Simulation summary

When (cyclopentadienyl)tris(dimethylamido)hafnium adsorbed on a full inhibitor layer of bis(dimethylamino)dimethylsilane (bound by SiMe2(NMe2)2 + H* → SiC4H12N* + C2H7N; 2.1 per nm²) on amorphous SiO₂ with 4.1 OH per 100 Å² of surface (1.45 nm² cell) is calculated with transition-state theory on HSE06-D3(BJ)//r2SCAN+rVV10 (remark: not checked against measurements; one patch of a glass that a learned potential made; the slab has a lower form; with estimated vibrations), the Arrhenius activation energy of molecular desorption at 250 °C is 0.74 eV, the log10 k_des (k_des in s⁻¹) for desorption of the intact molecule at 150 °C is 10.2, the log10 k_des (k_des in s⁻¹) for desorption of the intact molecule at 250 °C is 11.9 and the log10 k_des (k_des in s⁻¹) for desorption of the intact molecule at 350 °C is 13.1.
When an O atom (bonded to 1 In, 1 Ga and 2 Zn; 3.81 Å from the defect) at interstitial H (charge +1; as a hydroxyl; nearest metals Ga at 2.5 Å, Zn at 2.5 Å, Zn at 2.7 Å, Ga at 2.8 Å and Ga at 3.0 Å) in amorphous form of InGaZnO₄ is calculated with LAK on r2SCAN geometries (remark: such values missed their lab check; a learned potential made the glass; includes a lasting rearrangement of the glass), the NQCC C_Q for ¹⁷O is 2.54 MHz.